[r2SCAN+U] Rb2MnPdF6 (space group Fm-3m): total magnetic moment per atom = 0.70 Bohr magnetons per atom
[HSE06] cubic K2SiF6 (space group Fm-3m): E_f = -3.30 eV atom⁻¹; vs measured: formation enthalpy -2956 kJ/mol (298 K)
[HSE06+D3] K4 Nb1 O12 Os2 Ta1 (space group I41/amd): E_f = -2.03 eV atom⁻¹
[r2SCAN+U] Cs3 Ni1 O6 (space group P-1): average volume per atom = 22.6 Å3/atom
[r2SCAN+rVV10] Al1 Cl6 Fr3 (space group C2/c): E_f = -2.17 eV atom⁻¹
[r2SCAN] Cu4 Na5 O9 (space group C2/m): volumetric mass density = 4.08 g/cc, formation energy with respect to competing phases = 43 meV/atom, E_coh = 3.70 eV atom⁻¹
[PBE] Al3 Si2 Y2 (space group C2/m): E_f = -0.56 eV atom⁻¹
[r2SCAN+rVV10] F1 S1 Tl3 (space group Pnma): E_f = -0.95 eV atom⁻¹
[r2SCAN] Bi2O3 (space group Cmc21): E_f = -1.17 eV atom⁻¹; vs measured: Bi2O3 (P21/c): formation enthalpy -564 kJ/mol
[r2SCAN+rVV10] In2 Na1 Rb1 Te4 (space group I-4): total magnetic moment per atom = 0.00 Bohr magnetons per atom
[r2SCAN] LaI3 (space group I4/m): average volume per atom = 52.5 Å3/atom
[r2SCAN+rVV10] Br3 Cu2 Tl1 (space group Cmc21): E_f = -0.49 eV atom⁻¹
[r2SCAN+U] Ba1 Ir1 Mn1 O6 (space group P312): total magnetic moment per atom = 0.00 Bohr magnetons per atom
[r2SCAN] Ag2 O4 V1 (space group C2/m): E_f = -1.35 eV atom⁻¹
[HSE06] Sr2GdTaO6 (strontium gadolinium tantalate) (space group I4/m): E_f = -3.21 eV atom⁻¹
[r2SCAN+U] PbNiO3 (space group R-3): total magnetic moment per atom = 0.00 Bohr magnetons per atom